DFT results

[r2SCAN] triclinic Ge₂LiNa₃O₆ (P1, triclinic): energy of formation = -1.98 eV per atom
[r2SCAN] orthorhombic Cs₃P₄SnTa (Cmm2, orthorhombic): energy of formation = -0.54 eV per atom